r2SCAN+rVV10 gives SrBi₂O₄ (100) (C2/m) a semilocal electron affinity of 1.76 eV and a semilocal ionisation energy of 4.81 eV.